DFT results

Calculations on iron (Fe) in Im3̄m (tensile loading in the [110] direction, uniaxial stress state) with DFT (PBEsol) (remark: past the first instability in PBEsol) yield a frequency of the softest non-translational phonon mode in a small supercell under 15% tensile strain (negative values denote imaginary modes) of 3.21 THz, a frequency of the softest non-translational phonon mode in a small supercell under 17.5% tensile strain (negative values denote imaginary modes) of 2.86 THz and a frequency of the softest non-translational phonon mode in a small supercell under 27.5% tensile strain (negative values denote imaginary modes) of -1.29 THz.
With r2SCAN meta-GGA, we obtain for CdTe in F-43m (in uniaxial strain normal to (111), lateral lattice held) a frequency of the softest non-translational phonon mode in a small supercell under 12% tensile strain (negative values denote imaginary modes) of 0.98 THz.
Calculations on zirconium nitride (ZrN) in Fm3̄m (sheared along [100] on (001), cell otherwise free to relax) with r2SCAN meta-GGA yield a lowest phonon frequency at 28% shear strain (small-supercell wavevectors, translational modes excluded, negative if imaginary) of 2.18 THz.
With r2SCAN meta-GGA, we obtain for tin (Sn) in I4₁/amd (β-tin type, [100] shear on (010), remaining stresses relaxed to zero) a lowest phonon frequency at 14% shear strain (small-supercell wavevectors, translational modes excluded, negative if imaginary) of 0.95 THz.